First-principles data

Task: estimate the r²SCAN result for SrCaAl4O8 in Imm2 (at 300 K).
Answer: phonon thermal conductivity in the a direction inside one 100 nm grain 2.8 W/m·K, b-axis lattice thermal conductivity of a single 100 nm grain 2.8 W/m·K and lattice thermal conductivity κL of an individual 100 nm crystallite along the c axis 2.7 W/m·K

Q: What does r²SCAN give for orthorhombic Ta2Pd3S8 in Pbam (at a temperature of 300 K)?
A: The phonon thermal conductivity in the a direction inside one 100 nm grain is 1.5 W/m·K, the b-axis lattice thermal conductivity of a single 100 nm grain is 1.3 W/m·K and the lattice thermal conductivity κL of an individual 100 nm crystallite along the c axis is 20 W/m·K.

Task: estimate the r2SCAN+rVV10 result for Cd2Sn2SbAs3 in C2 (at 300 K).
Answer: phonon thermal conductivity in the a direction inside one 100 nm grain 2.3 W/m·K, b-axis lattice thermal conductivity of a single 100 nm grain 2.4 W/m·K and lattice thermal conductivity κL of an individual 100 nm crystallite along the c axis 2.6 W/m·K

Q: What does r²SCAN give for Ba4Ir3TaO12 in R-3m (at 300 K)?
A: The phonon thermal conductivity in the a direction inside one 100 nm grain is 3.2 W/m·K, the b-axis lattice thermal conductivity of a single 100 nm grain is 3.2 W/m·K and the lattice thermal conductivity κL of an individual 100 nm crystallite along the c axis is 4.2 W/m·K.